Al4Co5Ta (P4/mmm, no. 123), at 3 gigapascals by GGA-PBEsol => electronic density of states near the Fermi level (within about 0.2 eV) 0.402 states/eV per atom
Ca2Sn4Se3S3 (P2/m) by HSE => calculated direct band gap 0.775 eV, directional harmonic mean hole mass ⟨1/m_h*⟩⁻¹ 0.196 m_0
CoAu2Ga2 (P3m1) by GGA-PBEsol => electronic density of states near the Fermi level (within about 0.2 eV) 0.688 states/eV per atom, spin polarization P close to the Fermi level -33.51 %, G_VRH 26.36 GPa, Young's modulus E in the Hill approximation 74.17 GPa, elastic constant C11 165.4 GPa, elastic constant C12 113.4 GPa
FeCN2 (P-6m2) by PBEsol+DMFT => largest screened d-shell local moment in the paramagnetic phase 3.690 μB, largest equal-time local magnetic moment of any d shell 3.738 μB
C12Cl8N4S2 (C2/m, no. 12) by LDA (remark: doubtful: it includes the strain energy of another functional's geometry) => formation energy per atom 0.14 eV atom⁻¹
CrCu3 (I4/mmm), on the lattice of CrAl3 by PET-OMat-S (machine-learned potential) => bulk elastic modulus 62 GPa
Al2S2SeTeZn (P1, no. 1) by SevenNet-l3i5 (machine-learned potential) => lowest ω_opt(Γ) (< 0 if imaginary) 76.59 cm^-1
CoNi2Se4 (C2/m, no. 12) by HSE => calculated E_g 0.00 eV